At the r2SCAN on r2SCAN+rVV10 geometries level, an unsupported (001) nanosheet comprising 6 cationic layers of orthorhombic Pca21-ZrO₂ (polar axis c, with 2 × (OH⁻ added on the positive face and H⁺ added on the negative face) per 27 Å² cell, faces named by its polarization as cut) (remark: not checked against measurements) shows an energy of the uncleaved crystal above the bulk monoclinic phase (space group P21/c) of 50.0 meV per cation.

At the HSE06 on r2SCAN+rVV10 geometries level, an unsupported (001) nanosheet comprising 6 cationic layers of orthorhombic Pca21-Hf₀.₅Zr₀.₅O₂ (polar axis: c, cation order: alternating Hf/Zr planes, NH₃ uptake per face: 2 per 26 Å² cell, face labels: by as-cut polarization) (remark: not checked against measurements) shows an energy of the uncleaved crystal above the bulk monoclinic phase (space group P21/c) of 67.1 meV per cation.

According to r2SCAN on r2SCAN+rVV10 geometries, a suspended 3-cation-layer-thick membrane cut parallel to the (011) plane of polar orthorhombic HfO₂ (Pmn2_1) (3.4 × 5.1 × 3.8 Å cell setting, bare surfaces identified by the as-cleaved polarization direction) (remark: not checked against measurements) has an energy of the uncleaved crystal above the bulk monoclinic phase (space group P21/c) of 125.0 meV per cation.